Calculated properties

r²SCAN predicts that polar orthorhombic (Pca21) Hf0.5Zr0.5O2 with La on 6.25% of the cation sites and H on 3.12% of the anion sites (stress-free, one quasi-random Hf15Zr15La2O62H2 cell, uniform polarization reversal with the polar and spacer layers swapping roles) (remark: not checked against measurements; another path to the same state is lower) has an activation barrier for ferroelectric switching of 71.5 meV per formula unit.

r²SCAN predicts that a pair made of Cl replacing C and a Si monovacancy (Cl_C–V_Si) in 4H-CSi (on the hexagonal site of C and the quasi-cubic site of Si, net spin 2 μB at charge +1 and 1 μB at charge 0) (remark: the spin is unsure; such energies were too low in their lab check) has a vertical emission energy for recombination of a conduction band electron with the defect in charge state +1 of 1.19 eV, a Franck-Condon photoionization energy for electron release from charge 0 of 1.74 eV, a vertical emission energy for radiative capture of a hole by the defect in charge state 0 of 0.86 eV and an optical ionization energy (vertical) for hole detrapping from charge +1 of 1.42 eV.

r²SCAN gives an O atom (bonded to 1 In and 2 Ga; 2.85 Å from the defect) at an O vacancy holding two H (charge +2; as one H on metal and a hydroxyl; the missing O was bonded to 2 In and 2 Ga; nearest metals Ga at 1.8 Å, In at 2.4 Å, Ga at 2.4 Å, In at 2.4 Å and Ga at 3.4 Å) in amorphous indium-gallium oxide (3:1 In:Ga) (remark: not checked against measurements; a learned potential made the glass; without the cell's charged background, about 0.2 eV higher per unit of positive charge; with the core hole its sign may differ) an initial-state contribution to the O 1s binding energy shift from the average over O atoms in the defect-free film of -0.09 eV and an O 1s binding energy shift in the initial-state approximation, relative to the same atom without the defect of -0.18 eV.

DD-PBE0 on HSE06 geometries predicts that a pair made of Al replacing Sn and N replacing O (Al_Sn–N_O) in cassiterite (O2Sn) (charge -1, spin 1/2, about C2v symmetry, nucleus: O with 3 Sn at 2.06 to 2.08 Å, 2.99 Å from the atom with the most spin, mean of 4 alike) has an a_iso(¹⁷O) of -2.24 MHz, an anisotropic part b of the ¹⁷O hyperfine interaction (A∥ = a_iso + 2b) of -1.96 MHz, a nuclear quadrupole coupling constant of ¹⁷O of 6.50 MHz and an integrated spin magnetization in the atom's Voronoi volume of 0.010 electrons.

G0W0@ωB97X-D3(BJ)//ωB97X-D3(BJ) gives gaseous AlMe(Me-amd) (name: (N,N'-dimethylacetamidinato)(methyl)aluminium) (remark: not checked against measurements) a binding energy of occupied level 13 counted down from the HOMO, degenerate levels counted once of 16.0 eV, a binding energy of occupied level 14 counted down from the HOMO, degenerate levels counted once of 16.6 eV, a binding energy of occupied level 15 counted down from the HOMO, degenerate levels counted once of 16.8 eV, a binding energy of occupied level 16 counted down from the HOMO, degenerate levels counted once of 17.7 eV, a binding energy of occupied level 17 counted down from the HOMO, degenerate levels counted once of 21.1 eV and a binding energy of occupied level 18 counted down from the HOMO, degenerate levels counted once of 21.5 eV.

LAK on r2SCAN geometries gives an In atom (neighbours O at 2.11, 2.15, 2.19, 2.19 and 2.26 Å; H at 1.88 Å; nearest metal Ga at 3.05 Å; 1.88 Å from the defect) at an O vacancy holding one H (charge -1; as H on metal; the missing O was bonded to 4 In; nearest metals In at 2.1 Å, In at 2.2 Å, In at 2.3 Å, In at 2.4 Å and Ga at 2.7 Å) in amorphous indium-gallium oxide (2:1 In:Ga) (remark: such values missed their lab check, which had only other elements; a learned potential made the glass; it may ionize in a larger cell; metals trap two of the electrons, and in HSE06 such forms are almost never as stable as charge +1) a ¹¹⁵In quadrupole coupling C_Q (eQV_zz/h) of -79 MHz and an EFG tensor asymmetry of 0.16.

r2SCAN+rVV10 on rescaled rev-vdW-DF2 geometries gives substitutional Ir on one Al site 5.8 Å below the Al-terminated RuAl(100) surface (remark: the same calculation in rev-vdW-DF2 missed its lab check on pure metals) an Ir_Al defect formation energy with chemical potentials from solid Ir and solid Al of 2.33 eV.

HSE06 on r2SCAN geometries predicts that an O atom (bonded to 1 In and 3 Zn; 3.86 Å from the defect) at interstitial H (charge +1; as a hydroxyl; nearest metals Zn at 2.3 Å, Zn at 2.4 Å, Zn at 2.5 Å, Ga at 2.8 Å and Zn at 2.8 Å) in amorphous oxide with a metal composition of In:Ga:Zn = 1:3:6 (remark: such values missed their lab check; a learned potential made the glass) has an electric quadrupole coupling constant C_Q of the O-17 nucleus of -1.75 MHz.